crystal, space group, method, result
barium tungsten selenide (BaWSe4), I41/amd, DFT-r2SCAN, lattice parameter along the a axis 10.32 Å; lattice constant c 8.236 Å; calculated density 4.823 g/cc; avg. NN distance rNN 2.481 Å; shortest bond length from Ba to its first coordination sphere 3.326 Å; maximum distance from Ba to its first-shell neighbors 3.367 Å
Pt3Cd intermetallic, R-3m, DFT-r2SCAN, lattice parameter along the a axis 5.667 Å; lattice constant c 6.924 Å; calculated density 18.05 g/cc; avg. NN distance rNN 2.829 Å; mean Cd–neighbor distance (12 nearest neighbors) 2.831 Å
NaMoCl6, R-3, DFT-PBEsol, lattice parameter along the a axis 6.306 Å; lattice constant c 17.29 Å; calculated density 2.774 g/cc; avg. NN distance rNN 2.384 Å
rubidium yttrium thallium selenide (RbY2TlSe4), P-6m2, DFT-r2SCAN, lattice parameter along the a axis 4.190 Å; lattice constant c 15.73 Å; calculated density 5.439 g/cc; avg. NN distance rNN 3.009 Å